Calculated properties

We ran r2SCAN on the Zn<sub>Si</sub>–Cu<sub>i</sub> center in Si (silicon) (total magnetic moment 1 μB for q = 0 and 0 μB for q = -1) (remark: this method missed its lab check) and found that its trap level E<sub>t</sub> − E<sub>v</sub> (0/−) is 0.22 eV and its trap depth E<sub>c</sub> − E<sub>t</sub> (0/−) is 0.56 eV.
We ran HSE06 on the N<sub>O</sub>–H<sub>i</sub> center in ZnO (zinc oxide) (overall spin moment 1 μB when the defect charge is +1, 0 μB when it is 0, metastable arrangement when it is +1) and found that its trap level E<sub>t</sub> − E<sub>v</sub> (+/0) is 0.20 eV and its trap depth E<sub>c</sub> − E<sub>t</sub> (+/0) is 2.34 eV.
When Ru<sub>i</sub> in zircon (ZrSiO<sub>4</sub>) is calculated with r2SCAN with HSE06 band edges (remark: a lower state may be missing; less sure for a partly filled d or f shell; an unsure finite-size correction; the carriers may be the host's own; a charge may not be stable; the host's gap may be too narrow), the trap level E<sub>t</sub> − E<sub>v</sub> (5+/4+) is 0.37 eV and the trap depth E<sub>c</sub> − E<sub>t</sub> (5+/4+) is 6.08 eV.
We ran DD-r2SCAN on the B<sub>Al</sub>–Sc<sub>Al</sub> center in AlN (aluminum nitride) (ground-state structure at each charge state q) (remark: its two charges lie on unlike sites or axes; not checked against measurements) and found that its trap level E<sub>t</sub> − E<sub>v</sub> (+/0) is 1.41 eV, its linear pressure coefficient of ε(+1/0) − E<sub>VBM</sub> is -37 meV/GPa and its pressure coefficient of the (+1/0) transition level relative to the conduction band, as depth below the CBM is 81 meV/GPa.
When interstitial O in BiSbTe3 in P2/m (an ordered alloy) is calculated with DD-RSH-CAM (remark: an unsure finite-size correction; a lower state may be missing; spin-orbit coupling matters here, and is left out; a charge may not be stable; this method missed its lab check), the trap level E<sub>t</sub> − E<sub>v</sub> (0/2−) is 0.27 eV and the trap depth E<sub>c</sub> − E<sub>t</sub> (0/2−) is 0.20 eV.
We ran r2SCAN with HSE06 band edges on I<sub>P</sub> in InAl<sub>3</sub>P<sub>4</sub> in P-43m (chemically ordered alloy) (remark: the host's gap may be too narrow) and found that its trap level E<sub>t</sub> − E<sub>v</sub> (2+/0) is 1.98 eV and its trap depth E<sub>c</sub> − E<sub>t</sub> (2+/0) is 0.42 eV.
When W<sub>La</sub> in cubic lanthanum oxide in Ia-3 (24d Wyckoff site with 6 oxygen neighbors, average site–O distance 2.45 Å) is calculated with DD-RSH-CAM (remark: spin-orbit coupling matters here, and is left out; less sure for a partly filled d or f shell; r2SCAN misplaces the host's 4f levels; the host's gap may be too wide), the trap level E<sub>t</sub> − E<sub>v</sub> (3+/2+) is 4.03 eV, the trap depth E<sub>c</sub> − E<sub>t</sub> (3+/2+) is 2.19 eV, the trap level E<sub>t</sub> − E<sub>v</sub> (2+/+) is 4.37 eV, the trap depth E<sub>c</sub> − E<sub>t</sub> (2+/+) is 1.84 eV, the trap level E<sub>t</sub> − E<sub>v</sub> (+/0) is 4.91 eV and the trap depth E<sub>c</sub> − E<sub>t</sub> (+/0) is 1.31 eV.
When Ta<sub>Be</sub> in wurtzite beryllium oxide in P6<sub>3</sub>mc is calculated with G0W0 from r2SCAN + r2SCAN relaxation energies (remark: spin-orbit coupling matters here, and is left out; less sure for a partly filled d or f shell; a charge may not be stable; the host's gap may be too narrow; not converged with the cell's size; not checked against measurements), the trap level E<sub>t</sub> − E<sub>v</sub> (−/2−) is 9.03 eV.
We ran r2SCAN+rVV10 with HSE06 band edges + a hydrogenic model with r2SCAN's band mass on H<sub>Se</sub> in rhombohedral bismuth selenide (Wyckoff 6c, CN = 3 (Bi), d<sub>avg</sub> = 2.85 Å) (remark: spin-orbit coupling matters here, and is left out; this method missed its lab check) and found that its trap level E<sub>t</sub> − E<sub>v</sub> (+/0) is 0.81 eV and its trap depth E<sub>c</sub> − E<sub>t</sub> (+/0) is 0.00 eV.
When Ag<sub>i</sub> in alpha-aluminum fluoride in R-3c is calculated with r2SCAN with HSE06 band edges (remark: a lower state may be missing; the guest may have taken a host atom's site; less sure for a partly filled d or f shell; the host's gap may be too narrow), the trap level E<sub>t</sub> − E<sub>v</sub> (+/−) is 8.91 eV and the trap depth E<sub>c</sub> − E<sub>t</sub> (+/−) is 1.61 eV.
We ran HISS on Re<sub>Al</sub> in sapphire (alumina) (total magnetic moment 1 μB for q = -1 and 0 μB for q = -2) (remark: this method missed its lab check) and found that its trap level E<sub>t</sub> − E<sub>v</sub> (−/2−) is 7.95 eV and its trap depth E<sub>c</sub> − E<sub>t</sub> (−/2−) is 1.49 eV.
When interstitial Li in cubic SrTiO3 in Pm-3m is calculated with r2SCAN with HSE06 band edges + a hydrogenic model with r2SCAN's band mass (remark: a lower state may be missing; the host's gap is unsure), the trap level E<sub>t</sub> − E<sub>v</sub> (+/0) is 3.33 eV and the trap depth E<sub>c</sub> − E<sub>t</sub> (+/0) is 0.00 eV.
When a vanadium substitutional on tin in rutile tin dioxide (total magnetic moment 1 μB for q = +2 and 0 μB for q = +1) is calculated with DD-r2SCAN, the trap level E<sub>t</sub> − E<sub>v</sub> (2+/+) is 0.84 eV and the trap depth E<sub>c</sub> − E<sub>t</sub> (2+/+) is 3.15 eV.
We ran HSE06 on Y<sub>Si</sub> in α-silicon nitride (Wyckoff 6c, CN = 4 (N), d<sub>avg</sub> = 1.74 Å) (remark: a charge may not be stable; an unsure finite-size correction; the carriers may be the host's own; the host's gap may be too narrow; not checked against measurements) and found that its trap level E<sub>t</sub> − E<sub>v</sub> (3−/5−) is 6.11 eV and its trap depth E<sub>c</sub> − E<sub>t</sub> (3−/5−) is 0.03 eV.
We ran HSE06 on Ca on La's site in rhombohedral LaAlO3 in R-3c (in its lowest form at each charge) (remark: not checked against measurements) and found that its trap level E<sub>t</sub> − E<sub>v</sub> (0/−) is 0.27 eV.
When Ni<sub>i</sub> in InAlP<sub>2</sub> in P-4m2 is calculated with r2SCAN with HSE06 band edges (remark: a lower state may be missing; less sure for a partly filled d or f shell; a charge may not be stable), the trap level E<sub>t</sub> − E<sub>v</sub> (2+/+) is 0.13 eV and the trap depth E<sub>c</sub> − E<sub>t</sub> (2+/+) is 2.14 eV.